DFT results

Crystal & Space group & Theory & Result \\
\hline
UHBr2 & P63/mmc & r²SCAN+rVV10 & energy above the hull (EAH) 0.0 meV atom⁻¹; cohesive energy E$_{c}$ 4.19 eV/atom; density 6.91 g/cm3; formation enthalpy with spin-orbit coupling -1.331 eV/atom \\
Li$_{4}$CoF$_{6}$ & Cmcm & r²SCAN+U & m$_{e}$* 44.00 mₑ \\